Computed values

La2MnAl8 in #123 by PBEsol → net magnetization 0.14 Bohr magnetons per atom
51R-SiC in R3m, +4.5% biaxial strain in the (0001) plane by GFN1-xTB (tight binding) → calculated energy gap 2.15 eV [expt.: unstrained SiC (4H): band gap 3.2 eV (approximate value)]
AgMg2GaSe4 in #31, biaxially strained by +3.6% in the (010) plane by CHGNet 0.3.0 (machine-learned potential) → mean atomic volume 26.8 Å^3/atom
zinc-blende AlAs, (001) in-plane biaxial strain of +1%, no out-of-plane cell relaxation by CHGNet 0.3.0 (machine-learned potential) → minimum optical phonon frequency ω_min at the Γ point (imaginary modes negative) 216.9 cm^-1